{"formula": "InAl5N6", "sg": "P3m1", "case": "(0001) in-plane biaxial strain of -2.4%", "xc": "HSE06@PBE", "computed band gap [eV]": 2.53}
{"formula": "AlHg", "sg": "P-6m2", "xc": "PBE+D3", "remark": "doubtful: it relaxed to a cell whose proportions differ from the given one's by over 8%", "computed band gap [eV]": 0.00}
{"formula": "NbIrAl2", "sg": "I-4m2", "xc": "r²SCAN", "computed band gap [eV]": 0.00}
{"formula": "Mo4SSe7", "sg": "P3m1", "case": "(0001) in-plane biaxial strain of -1%", "xc": "r2SCAN+D3(BJ)", "computed band gap [eV]": 0.86}
{"formula": "Y2PCl3", "sg": "P4/mmm", "case": "(100) in-plane biaxial strain of -4.5%", "xc": "PBE", "computed band gap [eV]": 0.00}
{"formula": "CuPt-ordered GaAlAs2", "sg": "R3m", "xc": "HSE06@PBE", "computed band gap [eV]": 1.36}
{"formula": "MnFeAl2", "sg": "P4/mmm", "case": "-1.5% [100] uniaxial strain, lateral dimensions fixed", "xc": "PBE", "computed band gap [eV]": 0.00}
{"formula": "WMo3S3Te5", "sg": "Pm", "case": "(001) in-plane biaxial strain of +1.6%", "xc": "HSE06@PBE", "computed band gap [eV]": 0.97}
{"formula": "SnC", "sg": "F-43m", "case": "in the WC lattice", "xc": "HSE06", "computed band gap [eV]": 1.96}
{"formula": "TaVO5", "sg": "Cm", "xc": "PBEsol0", "computed band gap [eV]": 3.79}
{"formula": "CoPt2Ni", "sg": "Cm", "case": "-1.5% axial strain in the [100] direction", "xc": "r2SCAN+rVV10", "computed band gap [eV]": 0.00}
{"formula": "ScCo3C", "sg": "Pm-3m", "xc": "TPSS", "computed band gap [eV]": 0.00}
{"formula": "WSe3", "sg": "Pm-3m", "xc": "PBE", "computed band gap [eV]": 0.00}
{"formula": "CdIn2Se4", "sg": "P-42m", "case": "+2.25% shear strain between [110] and [001]", "xc": "HSE06@PBE", "computed band gap [eV]": 1.65, "measured": "unstrained CdIn2Se4 (α, P-42m): band gap = 1.55 eV (indirect, photoconductivity)"}
{"formula": "AlTaO4", "sg": "C2/m", "xc": "PBEsol", "computed band gap [eV]": 4.05}
{"formula": "InGaAlN3", "sg": "Cm", "xc": "HSE06@PBE", "computed band gap [eV]": 2.42}
{"formula": "CrTe2", "sg": "Pa-3", "case": "non-spin-polarized", "xc": "HSE03", "computed band gap [eV]": 0.00}
{"formula": "InGaAl2O6", "sg": "R3", "case": "-1.6% axial strain in the [0001] direction", "xc": "PBE", "computed band gap [eV]": 3.02}
{"formula": "K2BrI", "sg": "P4/mmm", "xc": "GW (G0W0 from LDA)", "computed band gap [eV]": 6.23}
{"formula": "Mg4TiN4", "sg": "P-43m", "xc": "PBE", "computed band gap [eV]": 2.31}
{"formula": "AgCuCl2", "sg": "P4/mmm", "xc": "B3LYP", "computed band gap [eV]": 2.33}
{"formula": "rutile (TiO2)", "case": "+1% axial strain in the [100] direction", "xc": "LDA", "computed band gap [eV]": 1.85, "measured": "unstrained TiO2 (rutile, P42/mnm): band gap = 3.0 eV (bulk)"}
{"formula": "Cd2BiBr", "sg": "P-6m2", "xc": "LDA", "computed band gap [eV]": 0.00}
{"formula": "W4S5Se3", "sg": "Pm", "case": "Pm ordering, 25% unlike pairs", "xc": "HSE06", "computed band gap [eV]": 1.30}
{"formula": "Ga4Te3S", "sg": "P3m1", "case": "-3% biaxial strain in the (0001) plane, other dimensions held", "xc": "PBE0@PBE", "computed band gap [eV]": 1.60}
{"formula": "TiNbRuAl", "sg": "F-43m", "case": "external pressure of 7.5 GPa", "xc": "PBEsol", "computed band gap [eV]": 0.00}
{"formula": "YScBN3", "sg": "Pm", "xc": "r²SCAN", "computed band gap [eV]": 1.28}
{"formula": "Ga3AlN4", "sg": "Pm", "case": "(001) in-plane biaxial strain of -1%", "xc": "PBEsol", "computed band gap [eV]": 2.45, "measured": "Al0.25Ga0.75N (alloy): optical gap = 4.2 eV (film, nanostructure, 10 K, approximate absorption edge, waveguide layer in GaN quantum dot heterostructure, photoluminescence excitation)"}
{"formula": "SiS2-type BeBr2", "case": "+3% [001] uniaxial strain, lateral dimensions fixed", "xc": "HSE06@PBE", "computed band gap [eV]": 6.43}
{"formula": "Sn2GeSe6", "sg": "P-31m", "xc": "GW (G0W0 from PBE)", "computed band gap [eV]": 0.87}
{"formula": "MgZnSe2", "sg": "P3m1", "case": "P3m1 order with 50% unlike pairs", "xc": "HSE06@PBE", "computed band gap [eV]": 2.79}
{"formula": "FeNiZnPb", "sg": "P4mm", "case": "on the lattice of FeNiHgPb", "xc": "LDA", "computed band gap [eV]": 0.00}